Crystal	Symmetry	Case	Functional	Remark	Result
an O vacancy near the interface of amorphous Al2O3 on amorphous InGa3Zn2O8	-	0.3 Å into the amorphous InGa3Zn2O8 from interface 1, total charge 0, reaction: the O vacancy + H2 → 2 H on its cations	RPBE	one path at one site in one model; the products have a lower arrangement; not checked against measurements	final-state energy, E$_{FS}$, with the bare neutral site and H$_2$ in the gas phase as the energy zero 1.62 eV
amorphous SiO$_2$ surface model (OH coverage = 4.1 nm⁻²)	-	band of the antisymmetric Si-Cl stretch of Cl bonded to Si (mixed with the skeletal bend at Si bonded to three Cl and O; the lower in wavenumber of 2 such; one mode per cell) at the reacting site after the step O-H* + SiCl4 → O-SiCl3* + HCl, 1.5 nm² supercell	rev-vdW-DF2	such values missed their lab check in r2SCAN+rVV10; one small patch, and a learned potential made the glass; the product may have lower forms	harmonic vibrational frequency 574 1/cm
the gas-phase dissociative ionization e⁻ + AlMe3(AsH3) → AlMe3⁺ + AsH3 + 2 e⁻	-	-	ωB97M-V//ωB97X-D3(BJ)	not checked against measurements	thermochemical threshold E$_{th}$(0 K) 9.19 eV
monoclinic ZrO2	P21/c	Mg on Zr's site next to interstitial H, in its lowest form at each charge	hybrid DFT (HSE06)	not checked against measurements	lowest of the three principal elastic dipole components, charge -1, Fermi level pinned to the VBM (positive = lattice dilation) -2.6 eV; middle eigenvalue of the elastic dipole tensor, charge state -1, E$_F$ at the valence band maximum (positive for lattice expansion) -1.9 eV; highest elastic dipole principal value for the defect with charge -1, Fermi level at the top of the valence band (expansion positive) 4.6 eV
amorphous Al$_2$O$_3$ film surface with an areal OH density of 7.2/nm²	-	reaction Mo(cht)(CO)3 → Mo(cht)(CO)2* + CO (Mo(cht)(CO)3 = tricarbonyl(cycloheptatriene)molybdenum), 1.11 nm² surface unit cell, gas-phase pressure of 10 Pa	transition-state theory on ωB97M-V//r²SCAN+rVV10	r2SCAN+rVV10 missed its lab check on sticking probabilities; one patch of a glass that a learned potential made; the slab has a lower form	Arrhenius activation energy of the reaction from the adsorbed state at 250 °C 1.33 eV; log10 of the first-order rate constant for reaction of the adsorbed species, in s⁻¹, at 250 °C 0.0; decadic logarithm of the reverse reaction rate constant, k in s⁻¹, at 250 °C 4.4; log10 γ (γ = reaction probability per collision) at 250 °C -8.8
Nb$_5$Si$_3$B	P6$_3$/mcm	at the r2SCAN equilibrium geometry	PBEsol + Boltzmann transport with a constant mean free path	the same calculation in r2SCAN missed its lab check; the mean Hall coefficient's sign depends on the scattering that is assumed	low-field ordinary Hall constant at 295 K for a field applied along the a direction (positive if hole-like) -1.55 ×10⁻¹⁰ m³/C; ordinary Hall resistivity per unit field ρ$_H$/B at 295 K for weak B along c (negative for electron-like conduction) 4.44 ×10⁻¹⁰ m³/C; ordinary R$_H$ at 295 K (low-field limit, directional average, negative if electron-like) 0.446 ×10⁻¹⁰ m³/C
amorphous Ta$_2$O$_5$ film surface with an areal OH density of 4.7/nm²	-	reaction O-H* + SiMe3(NMe2) → O-SiMe3* + HNMe2 (SiMe3(NMe2) = (dimethylamino)trimethylsilane), 1.27 nm² surface unit cell, gas-phase pressure of 10 Pa	transition-state theory on ωB97M-V//r²SCAN+rVV10	r2SCAN+rVV10 missed its lab check on sticking probabilities; a lower path may exist; one patch of a glass that a learned potential made; the slab has a lower form; with estimated vibrations	log10 of the net rate per site in s⁻¹ at 150 °C, for this reaction in the absence of competing ones 4.3; log10 of the net rate per site in s⁻¹ at 250 °C, for this reaction in the absence of competing ones 4.2; log10 of the net rate per site in s⁻¹ at 350 °C, for this reaction in the absence of competing ones 3.6; log10 of the net rate per site in s⁻¹ at 450 °C, for this reaction in the absence of competing ones 3.1
adsorbed PH$_2$ on Al/Ni-terminated NiAl(110)	-	-	optB88-vdW//rev-vdW-DF2	the same calculation in rev-vdW-DF2 missed its lab check	E$_{form}$ using PH$_3$ gas and H$_2$ gas as references -0.85 eV
Ga,Sc-codoped polar orthorhombic (Pca2_1) ZrO$_2$ with Ga on 6.25% and Sc on 6.25% of the cation sites and compensating vacancies on 3.12% of the O sites	-	0 GPa, Zr$_{28}$Ga$_2$Sc$_2$O$_{62}$ quasirandom supercell, single configuration, single domain, 1-axis on the long axis, 3-axis on the polarization vector as defined from cubic fluorite	DFT (r2SCAN)	not checked against measurements; the polar phase is strongly distorted; functionals disagree widely	piezoelectric strain coefficient d33,f of a laterally clamped film, along c -2.41 pm/V
gas-phase dissociative electron attachment e⁻ + GeMe3(acac) → GeMe3 + acac⁻	-	acac: acetylacetonato	ωB97M-V//ωB97X-D3(BJ)	not checked against measurements	thermochemical threshold E$_{th}$(0 K) 0.65 eV
MFM capacitor at V = 0 (film: Pca21 Hf$_{0.5}$Zr$_{0.5}$O$_2$ (001), both electrodes: TiN (111) with Ti termination)	-	8 cation planes thick, ordered alloy, rock-salt TiN strained to fit the film, abrupt single-domain model, polarization counted from cubic fluorite, polarized from bottom to top, with one O moved from the film's outermost layer into the electrode at the bottom interface, one per 79 Å², neutral cell	PBEsol on r²SCAN+rVV10 geometries	not checked against measurements; an electrode reconstructed; the vacancy moved or changed its form; the defect is spread over several sites; an unfinished lab check has two electrodes in the wrong order; the film became distorted at an interface	ΔE for O transfer (film → electrode) 0.45 eV
reaction [HfF(OH)$_3$(H$_2$O)$_2$](aq) ⇌ [HfF(OH)$_4$(H$_2$O)]⁻(aq) + H⁺(aq)	-	-	PBE0-D3(BJ)/SMD//B3LYP-D4 with no outer waters and a literature proton hydration energy	the same calculation in ωB97M-V/SMD missed its lab check; the method's mean absolute error on like measurements is 4.1 log units	pKa (25 °C) 9.8